1. α-NaAlO2 (space group R-3m), -1.2% biaxial strain in the (0001) plane: GW (G0W0 from PBEsol) theoretical smallest direct gap 7.529 eV
2. TiSiO4 (space group No. 65): GW (G0W0 from PBE) theoretical smallest direct gap 2.796 eV
3. CsScI4 (space group Cmmm): TPSS theoretical smallest direct gap 1.772 eV
4. calcite (CaCO3), pressurized to 4 GPa: PBE0@PBE theoretical smallest direct gap 8.185 eV
5. Pb5MgSe3Te3 (space group No. 156): PBE theoretical smallest direct gap 1.131 eV
6. GaInO3 (space group No. 140): PBE theoretical smallest direct gap 0.414 eV; vs experiment: GaInO3 (β-Ga2O3 type, C2/m): band gap 3.3 eV (approximate)
7. HfAl2BaO6 (space group No. 123): PBE theoretical smallest direct gap 2.565 eV
8. SnWO5 (space group I4mm): HSE06@PBE theoretical smallest direct gap 4.229 eV
9. rock-salt CsF (space group Fm-3m), +4.5% biaxial strain in the (001) plane, other dimensions held: r2SCAN theoretical smallest direct gap 6.024 eV
10. ZrHf2GeO8 (space group No. 25): GW (G0W0 from PBE) theoretical smallest direct gap 2.079 eV
11. InScN2 (space group No. 166), uniaxial strain ∥ [0001]: +0.75%: PBEsol0 theoretical smallest direct gap 4.052 eV
12. theta-Al2O3 (space group No. 12), +2% (001) biaxial strain: revPBE+D3(BJ) theoretical smallest direct gap 4.757 eV; vs experiment: unstrained Al2O3 (α (sapphire), R-3c): band gap 8.8 eV
13. In3P2As (space group No. 156): LDA (remark: doubtful: the gap is so narrow that the bands may be crossed or inverted) theoretical smallest direct gap 0.139 eV
14. ScCsPBr (space group No. 160): HSE06 theoretical smallest direct gap 2.706 eV
15. alpha-PbO2-type MgH2: LDA theoretical smallest direct gap 3.445 eV
16. CdI2, 2D form: HSE06 theoretical smallest direct gap 3.739 eV